V_O defect in amorphous In-Ga-Zn oxide, In/Ga/Zn = 3/1/2, 168-atom sample no. 7, Fermi level at the conduction band minimum, against ½O2 / HSE06 hybrid DFT (remark: a learned potential made the glass; not checked against measurements) / formation energy of the most stable site plus percolation barrier for migration, charge +2: 3.03 eV
V_O defect in amorphous In-Ga-Zn oxide, In/Ga/Zn = 2/3/1, 174-atom sample no. 1, Fermi level at the conduction band minimum, against ½O2 / r2SCAN meta-GGA (remark: a learned potential made the glass; not checked against measurements) / formation energy of the most stable site plus percolation barrier for migration, charge +2: 3.58 eV